First-principles data

Task: estimate the PET-OMat-S (machine-learned potential) result for Sc2MnRh3 (Cmmm).
Answer: enthalpy of formation -0.74 eV atom⁻¹

Q: What does BEEF-vdW give for VZn2AcN4 (I-42m) (remark: doubtful: it includes the strain energy of another functional's geometry)?
A: The enthalpy of formation is -0.62 eV atom⁻¹.

Task: estimate the vdW-DF-C09 result for PdPt2Ca4 (R-3m).
Answer: enthalpy of formation -0.78 eV atom⁻¹

Task: estimate the PET-OMAD-S (machine-learned potential) result for Bi2AuPtBa (P21/m).
Answer: enthalpy of formation -0.58 eV atom⁻¹

Task: estimate the DFT-PBEsol result for NaAcTe2 (R-3m).
Answer: enthalpy of formation -1.35 eV atom⁻¹

Q: What does r²SCAN+SOC give for Ga4V2Ca (I4/mmm) (remark: doubtful: it includes the strain energy of another functional's geometry)?
A: The enthalpy of formation is -0.35 eV atom⁻¹.

Q: What does PET-OMat-S (machine-learned potential) give for PbSn3Se2Te2 (Fmm2)?
A: The enthalpy of formation is -0.37 eV atom⁻¹.

Q: What does r²SCAN+SOC give for CuIrBa (C2/m) (remark: doubtful: it includes the strain energy of another functional's geometry)?
A: The enthalpy of formation is -0.12 eV atom⁻¹.

Task: estimate the DFT-r2SCAN result for Cu4Ca3Si2 (C2/m).
Answer: enthalpy of formation -0.30 eV atom⁻¹

Task: estimate the DFT-r2SCAN result for NiCo3Ti2Si3Ge (P1).
Answer: enthalpy of formation -0.49 eV atom⁻¹

Q: What does SevenNet-0 (machine-learned potential) give for NbLi2O3 (C2/m)?
A: The enthalpy of formation is -2.31 eV atom⁻¹.

Q: What does r²SCAN+SOC give for Pd2Se3 (Pbcn) (remark: doubtful: it includes the strain energy of another functional's geometry)?
A: The enthalpy of formation is -0.29 eV atom⁻¹.